amorphous In-Zn oxide (In:Zn = 5:1), O atom (bonded to 3 In and 1 Zn; 2.89 Å from the defect) at an O vacancy holding one H (charge -1; as H on metal; the missing O was bonded to 3 In; nearest metals In at 1.9 Å, In at 2.0 Å, In at 2.4 Å, In at 2.7 Å and Zn at 4.0 Å) | HSE06 on r²SCAN geometries (remark: such values missed their lab check; a learned potential made the glass; the structure isn't a minimum in HSE06; it may ionize in a larger cell; metals trap two of the electrons, and in HSE06 such forms are almost never as stable as charge +1) | quadrupole coupling C_Q of ¹⁷O: 1.21 MHz
In-Ga-Zn oxide (amorphous, 4:1:1 metal atomic ratio), O atom (bonded to 3 In at 2.04 to 2.10 Å), undefected host, quenched structure no. 3 | r²SCAN with semicore states (remark: such values missed their lab check; a learned potential made the glass) | quadrupole coupling C_Q of ¹⁷O: 4.90 MHz
In-Ga-Zn oxide (amorphous, 4:2:3 metal atomic ratio), O atom (bonded to 1 In and 2 Zn; 3.79 Å from the defect) at an O vacancy (charge +2; the missing O was bonded to 1 In, 1 Ga and 1 Zn; nearest metals Zn at 2.1 Å, Ga at 2.4 Å, In at 2.5 Å, In at 3.0 Å and Zn at 3.0 Å) | r2SCAN (remark: such values missed their lab check; a learned potential made the glass) | quadrupole coupling C_Q of ¹⁷O: -3.74 MHz | field-gradient asymmetry η: 0.84
Ga-Zn-O in the amorphous phase (Ga:Zn at. ratio 1:2), O atom (bonded to 1 Ga and 3 Zn; 3.62 Å from the defect) at an O vacancy (charge +2; the missing O was bonded to 4 Zn; nearest metals Zn at 2.2 Å, Zn at 2.6 Å, Zn at 3.0 Å, Ga at 3.1 Å and Zn at 3.2 Å) | r2SCAN (remark: such values missed their lab check; a learned potential made the glass) | quadrupole coupling C_Q of ¹⁷O: 2.03 MHz | field-gradient asymmetry η: 0.47
melt-quenched amorphous InGaZnO4 (quench rate 3 K/ps), O atom (of a hydroxyl; neighbours Zn at 1.96 Å (which has 4 O), In at 2.17 Å (6 O); H at 0.983 Å; 0.98 Å from the defect) at interstitial H (charge +1; as a hydroxyl; nearest metals Zn at 2.3 Å, Ga at 2.4 Å, In at 2.5 Å, In at 2.8 Å and Zn at 3.0 Å) | HSE06 on r²SCAN geometries (remark: such values missed their lab check; a learned potential made the glass; includes a lasting rearrangement of the glass) | quadrupole coupling C_Q of ¹⁷O: -5.03 MHz | field-gradient asymmetry η: 0.54
In-Ga-Zn oxide (amorphous, 1:3:6 metal atomic ratio), O atom (bonded to 2 Ga and 1 Zn at 1.82 to 2.04 Å) (the lower in coupling of 2 such), undefected host, quenched structure no. 1 | r²SCAN with semicore states (remark: such values missed their lab check; a learned potential made the glass) | quadrupole coupling C_Q of ¹⁷O: 5.00 MHz
In-Ga-Zn oxide (amorphous, 1:1:2 metal atomic ratio), O atom (bonded to 1 In and 2 Ga; 2.79 Å from the defect) at an O vacancy (charge 0; the missing O was bonded to 2 Ga and 1 Zn; nearest metals Ga at 1.5 Å, Ga at 1.8 Å, Ga at 3.2 Å, Zn at 3.3 Å and Zn at 3.4 Å) | r2SCAN (remark: such values missed their lab check; a learned potential made the glass; includes a lasting rearrangement of the glass) | quadrupole coupling C_Q of ¹⁷O: 6.08 MHz | field-gradient asymmetry η: 0.16
am-In2O3, O atom (bonded to 4 In at 2.10 to 2.44 Å), undefected host, quenched structure no. 4 | LAK on r²SCAN geometries (remark: such values missed their lab check; a learned potential made the glass) | quadrupole coupling C_Q of ¹⁷O: -1.96 MHz